reaction Co(Me-amd)2* → Co(Me-amd)* + Me-amd* on Co/Si-terminated CoSi(100), Me-amd: N,N'-dimethylacetamidinate by optB88-vdW//rev-vdW-DF2 (remark: the same calculation in rev-vdW-DF2 missed its lab check; the barrier may be far too high, as the path may not begin at the reactant's lowest pose; DFT didn't follow the whole path) → activation barrier from the adsorbed reactant 1.58 eV, energy of the transition state relative to the gas-phase reactant -3.32 eV
surface reaction cyclo[CH(O)CH2CH2CHCHCH](ads) → chd(ads) + O(ads) on Mo(110), chd: 1,3-cyclohexadiene by optB88-vdW//rev-vdW-DF2 (remark: the same calculation in rev-vdW-DF2 missed its lab check) → activation barrier from the adsorbed reactant 0.29 eV
elementary step SiH3SiH2SiH2* + * → SiH2SiH2* + SiH3* on Si-terminated NbSi2(10-12) by RPBE//rev-vdW-DF2 → activation barrier from the adsorbed reactant 0.26 eV
the reaction AlCpCl* → Al(Cp)* + Cl* on Al-terminated Al3Ti(110) by optB88-vdW//rev-vdW-DF2 (remark: the same calculation in rev-vdW-DF2 missed its lab check) → activation barrier from the adsorbed reactant 0.29 eV
dissociation of adsorbed OSiO into adsorbed SiO and O on the Al/Sc-terminated Al3Sc(111) surface by rev-vdW-DF2 (remark: this method missed its lab check) → activation barrier from the adsorbed reactant 0.22 eV
Al–Cl scission in adsorbed Al(N(CH3)2)2Cl yielding surface-bound Al(N(CH3)2)2 and Cl fragments on Al/Ni-terminated NiAl(110) by optB88-vdW//rev-vdW-DF2 (remark: the same calculation in rev-vdW-DF2 missed its lab check; the saddle has no imaginary mode on a rigid slab) → activation barrier from the adsorbed reactant 0.90 eV, energy of the transition state relative to the gas-phase reactant -1.88 eV
reaction Ti(NH2)CpCl3* → TiCp(NH)Cl3* + H* on N/Ti-terminated TiN(100) by rev-vdW-DF2 (remark: this method missed its lab check) → activation barrier from the adsorbed reactant 1.28 eV
cyclo[C(C)CCHCHCHCH]_ad → CCHCHCHCHCC_ad on the (10-15) surface of Ru by rev-vdW-DF2 (remark: this method missed its lab check) → activation barrier from the adsorbed reactant 0.82 eV